aluminium nitride, Cr atom occupying an Al lattice site (Cr_Al), charge -1, spin 2, about C3v symmetry, nucleus: Al with 4 N at 1.88 to 1.90 Å, 5.36 Å from the atom with the most spin, mean of 6 alike | DFT-HSE06 (remark: the isotropic part lacks core polarization) | smallest-magnitude principal component of A(²⁷Al) 0.14 MHz | intermediate-magnitude principal component of A(²⁷Al) 0.16 MHz | ²⁷Al principal hyperfine constant Aii (largest in magnitude) 0.57 MHz
alpha-quartz germanium oxide, pair made of an Al atom occupying a Ge lattice site and a N atom occupying an O lattice site (Al_Ge–N_O), charge 0, spin 1, about C1 symmetry, nucleus: Al with 3 O at 1.70 to 1.71 Å and 1 N at 1.97 Å, part of the defect, 1.97 Å from the atom with the most spin | DFT-HSE06 (remark: the isotropic part lacks core polarization) | smallest-magnitude principal component of A(²⁷Al) -10.7 MHz | intermediate-magnitude principal component of A(²⁷Al) -14.5 MHz | ²⁷Al principal hyperfine constant Aii (largest in magnitude) -14.7 MHz
α-Al2O3 [R-3c], Na on Al's site, charge 0, spin 1, about C1 symmetry, nucleus: Al with 6 O at 1.78 to 2.03 Å, 1.96 Å from the atom with the most spin, mean of 2 alike | DFT-HSE06 (remark: the isotropic part lacks core polarization) | smallest-magnitude principal component of A(²⁷Al) -6.78 MHz | intermediate-magnitude principal component of A(²⁷Al) -7.92 MHz | ²⁷Al principal hyperfine constant Aii (largest in magnitude) -8.33 MHz
disilicon dinitride oxide [Cmc21, no. 36], pair made of an Al atom occupying a Si lattice site and a B atom occupying a Si lattice site (Al_Si–B_Si), charge -1, spin 1/2, about C1 symmetry, nucleus: Al with 1 O at 1.71 Å and 3 N at 1.80 to 1.90 Å, part of the defect, 1.9 Å from the atom with the most spin | DFT-HSE06 (remark: the isotropic part lacks core polarization) | smallest-magnitude principal component of A(²⁷Al) -23.6 MHz | intermediate-magnitude principal component of A(²⁷Al) -24.6 MHz | ²⁷Al principal hyperfine constant Aii (largest in magnitude) -25.0 MHz
tetragonal strontium titanium oxide [I4/mcm, no. 140], pair made of an Al atom occupying a Ti lattice site and a F atom occupying an O lattice site (Al_Ti–F_O), charge +1, spin 1/2, on the O site with 4 Sr and 2 Ti at a mean 2.49 Å, about C1 symmetry, nucleus: Al with 5 O at 1.87 to 1.88 Å and 1 F at 2.00 Å, part of the defect, 1.87 Å from the atom with the most spin | DFT-HSE06 (remark: some of the distortion may be the host's own; the isotropic part lacks core polarization) | smallest-magnitude principal component of A(²⁷Al) -26.9 MHz | intermediate-magnitude principal component of A(²⁷Al) -27.1 MHz | ²⁷Al principal hyperfine constant Aii (largest in magnitude) -28.7 MHz
low quartz (silicon(IV) oxide), pair made of an Al atom occupying a Si lattice site and a Hf atom occupying a Si lattice site (Al_Si–Hf_Si), charge 0, spin 1/2, about C1 symmetry, nucleus: Al with 4 O at 1.68 to 1.79 Å, part of the defect, 1.79 Å from the atom with the most spin | DFT-HSE06 (remark: HSE06, which gave the structure, may spread the hole too far; the isotropic part lacks core polarization) | smallest-magnitude principal component of A(²⁷Al) -26.8 MHz | intermediate-magnitude principal component of A(²⁷Al) -28.6 MHz | ²⁷Al principal hyperfine constant Aii (largest in magnitude) -29.1 MHz